Task: estimate the PBEsol+D3 result for a (10-11)-oriented surface of trigonal Be2MgN2 (P-3m1) (13.6 Å thin film).
Answer: electron affinity χ 1.00 eV

Task: estimate the HSE06 result for a (110)-oriented surface of cubic LaOH (F-43m) (6.0 Å thin film).
Answer: electron affinity χ 0.85 eV

Q: What does PBEsol give for a (11-20)-oriented surface of rhombohedral ordered BaS0.25Se0.75 (R-3m) (9.2 Å thin film)?
A: The electron affinity χ is 2.05 eV.

Task: estimate the PBEsol result for a (10-10)-oriented surface of trigonal Zn5MgSe4Te2 (P31m) (12.4 Å thin film).
Answer: electron affinity χ 3.70 eV

Q: What does HISS+SOC give for a (110)-oriented surface of half-Heusler IrTiAs (4.2 Å thin film)?
A: The electron affinity χ is 3.81 eV.

Task: estimate the r²SCAN result for a (001)-oriented surface of monoclinic potassium tetrachloridoferrate(III) (P21/c) (14.6 Å thin film).
Answer: electron affinity χ 5.60 eV

Q: What does r²SCAN give for a (100)-oriented surface of tetragonal lithium zinc orthophosphate (I-4) (11.8 Å thin film)?
A: The electron affinity χ is 3.48 eV.

Task: estimate the PBEsol+D3(BJ) result for a (001)-oriented surface of orthorhombic MgH2OCl2 (Pnma) (16.9 Å thin film).
Answer: electron affinity χ 3.54 eV

Task: estimate the PBEsol result for the (010) surface of Sr5N2S2 (C2/m) (4.9 Å film).
Answer: electron affinity χ 2.27 eV

Task: estimate the HSEsol result for a sheet of Hf5SSe9 (Cm) (2 layers).
Answer: electron affinity χ 4.97 eV

Task: estimate the r2SCAN+D4 result for a nanosheet of hexagonal ordered In0.5Ga0.5S (P63mc) (2 ML) (remark: doubtful).
Answer: electron affinity χ 4.77 eV

Task: estimate the r²SCAN result for a (100)-oriented surface of tetragonal Bi2Sr4O (I4mm) (5.0 Å thin film).
Answer: electron affinity χ 1.73 eV

Task: estimate the HSE06 result for a (101)-oriented surface of tetragonal Fr2PoCl4Br2 (I4/mmm) (12.4 Å thin film).
Answer: electron affinity χ 2.98 eV

Q: What does HSE06 give for a (100)-oriented surface of anti-K2NiF4-type K4OBr2 (5.1 Å thin film)?
A: The electron affinity χ is 1.24 eV.

Q: What does HISS give for a sheet of CaSn2S5 (Pmmn) (2 layers)?
A: The electron affinity χ is 4.61 eV.

Task: estimate the PBEsol+D3(BJ) result for a sheet of GaAlSe3 (C2/m) (1 layer).
Answer: electron affinity χ 4.40 eV